First-principles data

crystal  symmetry  case  method  remark  surface energy σ [J/m2]  measured
rhombohedral Hg5SeS4(11-23) surface  R3m  -  DFT (r2SCAN)  -  0.25  -
cubic LiPd3 intermetallic  Pm-3m  (221)-oriented surface  DFT (r2SCAN)  -  1.46  -
4H-carborundum(21-30) surface  P6_3mc  -  r2SCAN+rVV10  -  3.37  SiC (phase not stated): mean surface energy 2.8 J/m² (ceramic)
rhombohedral Hf2CN(10-14) surface  R-3m  -  r2SCAN+rVV10  -  2.04  -
alpha-niobium subcarbide(211) surface  Pnma  -  r2SCAN+rVV10  -  3.23  -
Bi16Mg7PdO48  Fmmm  (100) surface  DFT (r2SCAN)  -  1.00  -
6H-SrIrO3  C2/c  (130) surface  DFT (r2SCAN)  -  1.08  -
monoclinic Ag2SnSe3 (silver tin selenide)  Cc  (110)-oriented surface  r2SCAN+rVV10  -  0.37  -
hexagonal Zr6NiAl2 intermetallic  P-62m  (11-20)-oriented surface, no spin  DFT (r2SCAN)  -  1.82  -
orthorhombic GaV20Si4C7(131) surface  Cmm2  -  DFT (r2SCAN)  -  2.95  -
tetragonal CaBeO2 (calcium beryllium oxide)  I-42d  (110)-oriented surface  DFT (r2SCAN)  -  0.64  -
K4SnO4  P-1  (110) surface  DFT (r2SCAN)  perhaps lowered by a distortion  0.38  -